* HfCl4 adsorbed on hydroxylated monoclinic HfO2(001), with 7.6 bridging OH per nm², coverage 0.95 per nm², intact: r2SCAN+rVV10 (remark: partly dissociated, with a bond stretched by over 18%) closest bonding distance of adsorbate Cl to surface Hf 2.62 Å, closest bonding distance of adsorbate Hf to surface O 2.05 Å, shortest hydrogen bond donated by surface O-H groups, H···Cl distance 2.45 Å, largest Δd(Hf-Cl) on adsorption 0.433 Å